When the gas-phase reaction Ir(C₂H₄)(acac) + CH₃CH₂I → Ir(C₂H₄)(C₂H₅)(acac)I (acac: acetylacetonate) is calculated with ωB97X-D3(BJ), the Hirshfeld partial charge on the Ir atom of the first reactant is 0.18 e, the reacting C-I bond distance in reactant 2 is 2.13 Å, the MBO of the reacting C–I bond in reactant 2 is 1.03 and the Hirshfeld charge of the reacting C atom in the second reactant is -0.08 e.
When the gas-phase oxygen transfer Ir(CH2CHCH2)(CO)2 + N2O → IrO(CH2CHCH2)(CO)2 + N2 is calculated with ωB97X-D3(BJ), the Hirshfeld partial charge on the Ir atom of the first reactant is 0.00 e, the reacting N-O bond distance in reactant 2 is 1.18 Å, the MBO of the reacting N–O bond in reactant 2 is 1.74 and the Hirshfeld charge of the reacting N atom in the second reactant is 0.22 e.
When the bimolecular oxidative-addition reaction between IrH(CO)₃(g) and HI(g) producing IrH₂I(CO)₃(g) is calculated with ωB97X-D3(BJ), the Hirshfeld partial charge on the Ir atom of the first reactant is -0.10 e, the reacting I-H bond distance in reactant 2 is 1.61 Å, the MBO of the reacting I–H bond in reactant 2 is 0.99 and the q(I) (Hirshfeld, second reactant) is -0.06 e.